Simulation summary

[r²SCAN] scandium titanium iron antimonide ScTi3Fe4Sb4 in P-43m, #215: density = 6.68 g/cm^3, E_coh per atom = 4.28 eV/atom, density of states at the Fermi level = 0.428 per eV per atom
[r²SCAN] wurtzite ZnS in P63mc: density = 4.13 g/cm^3, decomposition energy ΔEd (compound minus competing phases) = -597 meV/atom, E_coh per atom = 3.19 eV/atom [experiment: density = 4.09 g/cm³ (wurtzite 2H, X-ray density); ZnS (phase not stated): cohesive energy = 615.51 kJ/mol, or 3.1897 eV per atom (atomisation enthalpy at 298 K)]
[r²SCAN] beta-zirconium monosilicide: density = 5.62 g/cm^3, decomposition energy ΔEd (compound minus competing phases) = -103 meV/atom, E_coh per atom = 6.15 eV/atom, density of states at the Fermi level = 0.24 per eV per atom [experiment: ZrSi (phase not stated): density = 5.56 g/cm³ (X-ray)]
[r²SCAN] ThCoC2 in Amm2: density = 9.96 g/cm^3, E_coh per atom = 6.80 eV/atom, density of states at the Fermi level = 0.48 per eV per atom